| compound | system | functional | remark | charge state of the defect when the electrode sets the Fermi level [e] | Bader electron transfer from the defect to the electrode | qB(N), the net Bader charge [e] | minimum bond length at the N atom (N–Hf bond) [angstrom] |
|---|---|---|---|---|---|---|---|
| N_O substitutional defect in the Mo(110)/m-HfO2(010)/Mo(110) heterostructure | 7.1 angstrom from the electrode's outer atomic plane at interface no. 1, inside monoclinic HfO2, bonding partners 3 Hf, 9.4×10¹³ per square centimetre | r2SCAN meta-GGA | one site in one model | -1 | -0.24 | -1.66 | 1.960 |